When outward diffusion of B at the Si-terminated MnP-type RhSi(011) surface (cell axes with b < a < c, 1.3 B/nm², from the most stable site within the top 2.15 Å out to the most stable site on the surface) is calculated with rev-vdW-DF2 (remark: not checked against measurements; metastable, as a structure with a displaced host atom lies lower), the overall barrier height excluding zero-point energy is 0.70 eV, the ZPE-corrected barrier minus uncorrected barrier is -0.01 eV and the prefactor of the rate constant at 300 °C is 6e+12 s⁻¹.
We ran RPBE//r2SCAN+rVV10 on the reaction O-H* + O-Ta(NMe2)4* → (O)2Ta(NMe2)3* + HNMe2 (later ligand exchange; following O-H* + Ta(NMe2)5 → O-Ta(NMe2)4* + HNMe2; the grafted Ta is bonded to one O of the surface) on hydroxylated (0001) surface of hexagonal La₂O₃ with 10.0 OH groups per nm² (in-plane supercell area 1.20 nm²) (remark: r2SCAN+rVV10 missed its lab check on barriers; the path ends above the lowest product, and the step's own rise may be far lower) and found that its ΔE‡_overall, largest rise from any state to a subsequent one, desorption step included is 0.54 eV.
We ran r2SCAN+rVV10 on the etch step *Ga + *OH + HI(g) → *Ga-I + H2O(g) (HI turning OH into H2O) on hydroxylated β-Ga₂O₃(010) with 5.8 terminal and 5.8 bridging OH per nm² (A_cell = 1.37 nm²) (remark: not checked against measurements; a barrierless path may exist; a better way to the gas may need less; a higher saddle may lie on the way; the saddle covers only a later part of the step) and found that its ΔE_overall (maximum of later-state minus earlier-state energy, incl. desorption) is 1.41 eV.
When the etch step *Al + *OH + HBr(g) → *Al-Br + H2O(g) (HBr turning OH into H2O) on AlN(0001), with OH on three in four of the top Al atoms and H2O on the rest (1.00 nm² cell) is calculated with r2SCAN+rVV10 (remark: not checked against measurements; a higher saddle may lie on the way; includes a rearrangement after desorption; other bonds change too; the polar slab has an unscreened field; the saddle covers only a later part of the step; the saddle may be that of another motion; the surface is metastable, as it has a lower form), the ΔE_overall (maximum of later-state minus earlier-state energy, incl. desorption) is 0.60 eV.
We ran r2SCAN+rVV10 on the reaction O-H* + Ta(NtBu)(NEt2)3 → O-Ta(NtBu)(NEt2)2* + HNEt2 (first ligand exchange) on amorphous HfO₂ with 6.7×10¹⁴ OH/cm² (in-plane supercell area 1.19 nm²) (remark: this method missed its lab check on barriers; a barrierless path may exist; one patch of a glass that a learned potential made; other bonds change too) and found that its ΔE‡_overall, largest rise from any state to a subsequent one, desorption step included is 0.73 eV.
When the reaction O-Si(OEt)3* + OH → O-Si(OEt)2(OCHMe)* + H2O (hydrogen abstraction by a radical; following O-H* + Si(OEt)4 → O-Si(OEt)3* + EtOH; the grafted Si is bonded to one O of the surface) on α-cristobalite SiO₂(101) surface with 4.9 single silanol groups/nm² (A_cell = 1.63 nm²) is calculated with rev-vdW-DF2//r2SCAN+rVV10 (remark: not checked against measurements; no saddle was found), the effective activation barrier E_eff (maximum height of any state above any preceding state, desorption included) is 0.68 eV.
We ran rev-vdW-DF2//r2SCAN+rVV10 on the ligand transfer F* + SiCl3(CH3) → Cl* + SiFCl2(CH3), which hands Cl to a top Al atom (originally bonded to 2 O and 2 F) on surface-fluorinated α-Al₂O₃(0001), 10.2 F nm⁻² (1.37 nm² slab cell) (remark: r2SCAN+rVV10 missed its lab check on barriers; a more strongly bound state lies off this path; the barrier may be largely the molecule's release from another site; the starting site has a lower form) and found that its max_(i<j) (Ej − Ei) along the reaction path, including desorption is 0.53 eV.
When the ligand transfer F* + Ga(NMe2)3 → NMe2* + GaF(NMe2)2, which hands NMe2 to a top Li atom (originally bonded to 5 F) on LiF(100) (1.18 nm² slab cell) is calculated with ωB97M-V//r2SCAN+rVV10 (remark: r2SCAN+rVV10 missed its lab check on barriers; a higher saddle may lie on the way; a lower path may exist; no saddle was found; the product has a lower form), the max_(i<j) (Ej − Ei) along the reaction path, including desorption is 4.26 eV.
When the ligand transfer F* + AlCl(CH3)2 → Cl* + AlF(CH3)2, which hands Cl to a top Al atom (originally bonded to 4 F and 2 O) on AlOF (amorphous) (1.39 nm² slab cell) is calculated with RPBE//r2SCAN+rVV10 (remark: r2SCAN+rVV10 missed its lab check on barriers; a higher saddle may lie on the way; a lower path may exist; a more strongly bound state lies off this path; one site of one small amorphous model; the barrier may be largely the molecule's release from another site; the starting site has a lower form), the max_(i<j) (Ej − Ei) along the reaction path, including desorption is 1.99 eV.
We ran HSE06-D3(BJ)//r2SCAN+rVV10 on the reaction O-H* + Hf(NEtMe)4 → O-Hf(NEtMe)3* + HNEtMe (first ligand exchange) on hydroxylated m-ZrO₂ ((1̄11)) with surface densities of 2.3 terminal OH, 2.3 bridging OH and 2.3 H₂O per nm² (in-plane supercell area 1.33 nm²) (remark: r2SCAN+rVV10 missed its lab check on barriers; a higher saddle may lie on the way; the path ends above the lowest product, and the step's own rise may be far lower; the saddle covers only a later part of the step) and found that its ΔE‡_overall, largest rise from any state to a subsequent one, desorption step included is 0.45 eV.
When outdiffusion of atomic nitrogen at the silicon/titanium-terminated Ti₅Si₃(0001) surface (N areal density 2.1 nm⁻², from the energetically preferred site 2.15–4.3 Å below the surface to that in the top 2.15 Å) is calculated with BEEF-vdW on rescaled rev-vdW-DF2 geometries (remark: not checked against measurements), the overall barrier height excluding zero-point energy is 3.23 eV.